DFT results

1. In5SnSb3Te (P1): r2SCAN EPC constant λ at an n-type doping level of 0.1 electrons/atom (r2SCAN) 0.93, r2SCAN logarithmically averaged phonon energy ħω_log with 0.1 added electrons per atom 3.9 meV, anisotropic Tc at a doping of 0.1 electrons per atom (r2SCAN) 2.8 K, r2SCAN superconducting Tc for n-type doping of 0.1 electrons/atom 2.7 K
2. zirconium monotelluride (P-6m2): HSE06, intrinsic part, bands filled at 300 K intrinsic spin Hall conductivity calculated with HSE06 -203 ħ/e S/cm, HSE06 spin Hall conductivity with spin polarization parallel to the spin current 58 ħ/e S/cm
3. Cu2CdSiSe4 (Pmn21): r2SCAN+rVV10 r2SCAN-BTE κl ∥ a at 300 K 3.06 W m⁻¹ K⁻¹, r2SCAN lattice thermal conductivity κL in the b direction at 300 K from the phonon Boltzmann equation 2.14 W m⁻¹ K⁻¹, κL,c(300 K) from DFT (r2SCAN) + phonon BTE 3.13 W m⁻¹ K⁻¹, Λ at κ_cum/κL = 0.5 (r2SCAN phonon BTE, 300 K) 132.1 nm, average lattice thermal conductivity κL at 300 K without isotope scattering (Boltzmann transport equation, r2SCAN) 2.80 W m⁻¹ K⁻¹, Γ_4ph/Γ_total of heat-carrying phonons at 300 K (r2SCAN, BTE) 16.0 %
4. GaSb3Te6 (R3m): HSE06+D3 ΔEf -0.15 eV atom⁻¹
5. sulvanite-type copper tantalum sulfide (P-43m): an independent-particle absorption spectrum (r2SCAN, shifted to HSE06's gap) computed absorption onset relative to the band gap 0.55 eV
6. Sn2S (Cmcm): HSE06 with spin-orbit coupling signed inversion gap at the HSE06 level (positive if normal, negative if inverted) 0.12 eV, bandgap calculated using HSE06 with SOC 0.00 eV, HSE06 topological band gap 0.00 eV
7. Li4CoMn3(PO4)4 (Pm): HSE06, on the structure from r2SCAN+U, of the electrons alone, at long wavelengths Δn 0.014, refractive index n 1.681
8. Zr3Os (I-42m): r2SCAN magnetization M 0.00 μ_B/atom